Calculated properties

With PBEsol, we obtain for Cu₂InGaO₄ [P-3m1, #164] a lattice constant a of 3.138 angstrom and a c-axis length of 11.54 angstrom.
Calculations on K₃Mo₂O₇I [P6₃/mmc, #194] with PBEsol yield a lattice constant a of 6.096 angstrom and a c-axis length of 15.70 angstrom.
With MS2, we obtain for BaCuTeF(100) [P4/nmm, #129] (4.3 Å film) (remark: doubtful: it includes the strain energy of another functional's geometry) an E_surf of 0.40 J/m2.
Calculations on Mg₂ZnO₃(001) [I4/mmm, #139] (19.0 Å film) with PBE0@PBE yield an electron affinity χ of 1.58 eV.
Calculations on a Cu-for-Zn substitution (site 2 of 2) in MgCd₃Zn₂O₆ [P3m1, #156] (16.7% Cu) with PBE0 (remark: doubtful) yield a computed max. energy gap near E_F of 1.125 eV and a computed energy separation between the highest filled and lowest empty states of 1.125 eV.
Calculations on diamond-cubic Ge [Fd-3m, #227] with Tersoff (force field) yield a G_Hill of 57.92 GPa, an E_Hill of 138.5 GPa, a single-crystal elastic constant C11 of 138.3 GPa, a single-crystal elastic constant C12 of 44.66 GPa, a single-crystal elastic constant C44 of 66.78 GPa and an isotropic Poisson ratio (VRH) of 0.196. Measurements on Ge (Fd-3m) find a shear modulus of 52 GPa (diamond cubic, 300 K, square root of c44(c11-c12)/2 from single-crystal constants), a Young's modulus of 130 GPa, a C11 of 128.9 GPa (single crystal, 298 K), a C12 of 48.2 GPa (diamond, 298 K), a C44 of 67 GPa (single crystal, 293 K, ultrasonic) and a Poisson's ratio of 0.27 (298 K).
With WC, we obtain for ordered NbAs₀.₅P₀.₅(100) [Imm2, #44] (10.2 Å film) (remark: doubtful: it includes the strain energy of another functional's geometry) an E_surf of 2.64 J/m2.
With MACE-MPA-0 (machine-learned potential), we obtain for AlFe₃Co [Cm, #8] (remark: doubtful: the cell and its end members may not have kept one structure) an excess enthalpy over a mechanical mixture of I4/m Fe₄Co and I4/m Al₄Co of -103.3 meV per atom.
Calculations on a (010)-oriented film of Fe₃Co (about 8 Å thick ({110} on the underlying cubic axes), with Mn for the outermost Co) with r2SCAN yield a DOS within ~0.2 eV of E_F of 0.761 states/eV per atom, a near-E_F spin polarization of -64.33 % and a largest local magnetic moment (spin contribution) of 3.654 μB.
Calculations on Nb substituting for Te in Rb2TeSe4 [C2/m] (25% Nb) with PBEsol yield a total spin magnetic moment of the cell of 1 μB and a largest local magnetic moment (spin contribution) of 0.650 μB.
With rev-vdW-DF2, we obtain for a neutral Al vacancy (4-fold site) in RuCuAl4 [R-3m] (24-atom cell) a DOS within ~0.4 eV of E_F of 0.448 states/eV per atom.
Calculations on a P-for-Se substitution in Cd₂ZnS₂Se [Imm2, #44] (1 in 5) with PBEsol yield a lattice constant a of 4.040 angstrom, a cell length b of 12.07 angstrom, a c-axis length of 5.788 angstrom, a mean dopant-site bond length (CN = 4) of 2.397 angstrom and a relative change in mean atomic volume of -0.939 %.
With AM05, we obtain for ZrTi₃GaAl₃ [Pm, #6] (remark: doubtful: it includes the strain energy of another functional's geometry) a formation energy of -0.43 eV/atom.
With PBEsol, we obtain for ordered Sc₀.₅Al₀.₅N [P4/mmm, #123] a computed max. energy gap near E_F of 0.599 eV and a computed energy separation between the highest filled and lowest empty states of 0.599 eV.
Calculations on PbCdSeTe(11-20) [R3m, #160] (4.4 Å film) with PBE yield an ionization energy of 5.23 eV.
Calculations on a P-for-O substitution in α-SnO [P4/nmm, #129] (1 in 16) with PBE+D3(BJ) yield a substitution energy of 4.83 eV.